Simulation summary

Within r2SCAN ΔSCF on r2SCAN+rVV10 geometries, a Hf atom (in C4H12HfN2; bonded to 2 N, and to 3 O of the surface) of the adsorbed product of the step Hf(NMe2)3* → Hf(NMe2)2* + NMe2* (earlier: Hf(NMe2)4 dissociates at its bond to NMe2) on clean monoclinic ZrO2(-111) surface (coverage 0.75 per nm²) (remark: its lab check passed, but had no case like this; its calibration, in a metal, may not carry over; the product may have lower forms; less sure for a transition metal in a compound) is found to have a Hf 4f7/2 BE (vs. E_vac of the adsorbate-free surface, one-point calibration to experiment) of 21.75 eV. Within RPBE, P diffusion along the coincidence interface of Rh(111) with Si-terminated 3C-SiC(111) (matched at 4:3 surface cells, rotated by 30°, SiC strained by 0.7% and 0.7%) (remark: the same calculation in r2SCAN missed its lab check; an idealized interface) is found to have an energy change on segregation from the lowest-energy site in bulk Rh (negative if energetically favourable) of -0.63 eV. Within r²SCAN, regular Al–O bond near the interface between amorphous SiO2 and amorphous Al2O3 on top of it (0.6 Å into the amorphous Al2O3 from interface 1, total charge 0, reaction: among the atoms of Al-O + HF, a step that breaks Al-O, Al-O, Al-F and O-H and forms Al-F, Al-F, O-H and O-H) (remark: one path at one site in one model; a more direct path may be much lower; not checked against measurements) is found to have an E_a (forward) of 2.62 eV and an activation energy of the reverse reaction of 2.23 eV. Within r²SCAN, interstitial Be in Ti (P63/mmc) is found to have a Be magnetic moment of 0 Bohr magnetons, a relaxation volume of 11.1 Å^3 and a minimum Be-Ti distance of 2.22 Å. Within HSE06-D3(BJ)//r2SCAN+rVV10, the reaction O-H* + BCl3 + MeNH2 → O-BCl2* + MeNH2·HCl (first ligand exchange) on α-cristobalite SiO2(101) at a hydroxyl coverage of 4.9 nm⁻² (one OH per silanol Si) (1.63 nm² cell) (remark: the saddle covers only a later part of the step) is found to have a theoretical transition-state bandgap of the thin slab with surface states included of 6.28 eV. CH3 adsorbed on (110)-oriented IrAl with Al/Ir termination after predeposition of 15.6 Ir atoms/nm² (1.02 nm² cell) was studied in RPBE//rev-vdW-DF2 (remark: the same calculation in rev-vdW-DF2 missed its lab check on clean surfaces; an adsorbed state may be short-lived), where its adsorption energy (negative values indicate binding) equals -2.00 eV and its adsorption energy relative to that on the clean surface (positive = destabilized) equals -0.43 eV. antipolar orthorhombic (Pbca) HfO2 with C on 3.12% of the anion sites and compensating vacancies on 3.12% of the O sites (stress-free, Hf32C2O60 cell) was studied in HSE06 on r2SCAN+rVV10 geometries (remark: not checked against measurements), where its total energy relative to the ferroelectric orthorhombic phase (Pca21) equals -39.0 meV per formula unit. Within harmonic transition-state theory on r2SCAN+rVV10//rev-vdW-DF2, the reaction HCOOH* → CHOH* + O* on Mo(110) precovered with 1.7 (CH3)3CN per nm² (1.75 nm² cell) (remark: the same calculation in rev-vdW-DF2 missed its lab check on clean surfaces' barriers; any barrier to entering the layer is left out) is found to have a log10(s_r) at 300 °C, with s_r the reactive sticking coefficient without blocking by the layer of 0.0. An In atom (bonded to 5 O; 3.35 Å from the defect) at an O vacancy (charge +2; the missing O was bonded to 1 In and 2 Zn; nearest metals Zn at 2.1 Å, Zn at 2.1 Å, In at 2.5 Å, In at 3.4 Å and Zn at 3.5 Å) in amorphous In-Zn oxide (In:Zn = 1:1) was studied in HSE06 on r2SCAN geometries (remark: such values missed their lab check, which had only other elements; a learned potential made the glass), where its quadrupole coupling constant C_Q of ¹¹⁵In equals -133 MHz. An ordered monolayer of the sulfonic acid C8H18O3S (R-SO3H → RSO3* + H*, R = octyl, H* on a surface anion) on bare (10-10) surface of AlN (2.59 molecules per nm², 2 per cell) was studied in rev-vdW-DF2 (remark: this kind of calculation missed its lab check; such changes were mostly too negative), where its ΔΦ (vacuum level shift, no band bending) equals -0.33 eV. V_O near an interface of HfO2/SiO2/Si(110) (0.5 Å into the amorphous SiO2 from interface 1, the upper (110) face of Si against SiO2, total charge 0, reaction: Si-Si + H2O → Si-OH + H-Si) was studied in HISS (remark: one path at one site in one model; more than one step, with one saddle converged; not checked against measurements), where its E_a (forward) equals 3.40 eV and its activation energy of the reverse reaction equals 4.13 eV. Within r2SCAN with semicore states, an O atom (bonded to 2 In and 2 Ga at 1.82 to 2.29 Å) in a-In-Ga-O (cation ratio In:Ga = 1:2) (defect-free, quenched sample 6) (remark: such values missed their lab check; a learned potential made the glass) is found to have a nuclear quadrupole coupling constant C_Q of ¹⁷O of -2.40 MHz. Within DD-PBE0, H_i defect in amorphous In-Ta oxide, cation ratio In:Ta = 5:1 (mean over sites) (remark: a learned potential made the glass; not checked against measurements; in r2SCAN it would probably ionise first at most sites) is found to have a min. hopping barrier (single hop), H moving among metals, charge state -1 of 1.00 eV. A zirconium–strontium defect pair (Zr_La–Sr_La) in hexagonal lanthanum(III) oxide (charge 0) was studied in r²SCAN (remark: such values missed their lab check, which had only other elements), where its initial-state ΔBE(La 3d) vs. defect-free crystal (single atom at r = 3.2 Å from defect center) equals -0.05 eV and its La 3d core-electron binding energy shift ΔCEBE referenced to defect-free bulk (initial-state model, mean of 2 atoms at a distance of 5.1 Å from the defect centre) equals 0.18 eV. Within rev-vdW-DF2, HCOOH* on Ir(111) with C5H5 preadsorbed at 1.9 nm⁻² (1.61 nm² cell) (remark: the layer has a lower arrangement that the search missed) is found to have a net adsorbate charge (Bader partitioning of the electron density) of -0.05 e, a change in surface work function after adsorption of -0.19 eV and a highest unscaled harmonic adsorbate frequency ω_max of 2976 cm-1. NH2/NH3-terminated GaN(0001) (3:1, one ligand on every top Ga) after HF adsorption at 1.0 nm⁻² (1.05 nm² cell) was studied in RPBE//r2SCAN+rVV10 (remark: the polar slab has an unscreened field), where its vacuum level shift relative to the unmodified surface, referenced to the electrostatic potential deep in the slab equals -0.13 eV.